Computed values

MgZn3Se4 (P-43m, no. 215), Zn-site Nb, alloy with ordered site occupancies, growth conditions best suited to forming the defect, μ_Nb − μ_Nb(elemental) = -0.35 eV, μ_Zn − μ_Zn(elemental) = -0.17 eV by r2SCAN with HSE06 band edges (remark: not checked against measurements) -> formation energy at the VBM for charge state +2 -0.43 eV, formation energy at the VBM for charge state +1 0.29 eV, formation energy at the VBM for charge state 0 2.65 eV, formation energy at the VBM for charge state -1 5.73 eV, formation energy at the VBM for charge state -2 8.75 eV, defect formation energy E^f for a mid-gap Fermi level 1.61 eV
indium monoantimonide, In-site Mn, at the chemical-potential limit giving the lowest formation energy, Δμ(Mn) = -0.21 eV, Δμ(In) = -0.02 eV (elemental references) by r2SCAN+rVV10 with HSE06 band edges (remark: an unsure finite-size correction; not checked against measurements) -> formation energy at the VBM for charge state -1 1.06 eV, defect formation energy E^f for a mid-gap Fermi level 0.88 eV